DFT results

4H-CSi (space group P6_3mc, #186), Ag substitutional on Si, 4H polytype, charge -1, spin 1, on the hexagonal site of Si, about C3v symmetry, nucleus: Si with 4 C at 1.83 to 1.89 Å, 1.83 Å from the atom with the most spin, mean of 3 alike / PBEsol on HSE06 geometries (remark: the isotropic part lacks core polarization) / isotropic ²⁹Si hyperfine coupling a: 6.93 MHz / axial ²⁹Si hyperfine coupling b (A∥ = a + 2b): 0.13 MHz
diamond cubic Si (space group Fd-3m), Bi on Si's site next to Pt on Si's site, charge 0, spin 1/2, about Cs symmetry, nucleus: Si with 4 Si at 2.35 to 2.36 Å, 3.47 Å from the atom with the most spin / PBEsol on HSE06 geometries (remark: the ground state is unsure; the isotropic part lacks core polarization) / isotropic ²⁹Si hyperfine coupling a: -15.2 MHz / axial ²⁹Si hyperfine coupling b (A∥ = a + 2b): -2.46 MHz